| Crystal | Space group | System | Theory | Remark | Volume [Å³ per atom] |
|---|---|---|---|---|---|
| Mg$_2$Zn$_4$Se$_5$Te | #8 | +2% biaxial strain in the (100) plane | PET-OMAD-S (machine-learned potential) | - | 25.2 |
| Pd$_8$SbP$_2$ | #12 | - | DFT-r2SCAN | - | 15.4 |
| PtV$_2$SnS$_8$ | #10 | - | r²SCAN+D3(BJ) | - | 19.3 |
| ZrMoSi | Pnma | -1% biaxial strain in the (100) plane | GAM | - | 16.0 |
| Y$_2$CF$_2$ | #164 | - | DFT-r2SCAN | - | 14.7 |
| BClBrI | #11 | -0.5% biaxial strain in the (010) plane | PET-MAD-S 1.6+D3(BJ) (machine-learned potential) | - | 31.5 |
| Ca$_2$Pd$_3$Ga | #166 | - | r²SCAN+rVV10 | - | 18.5 |
| Cr3Co4 | I4/mmm | - | PET-OMat-S (machine-learned potential) | doubtful: it relaxed to a cell whose proportions differ from the given one's by over 8% | 11.1 |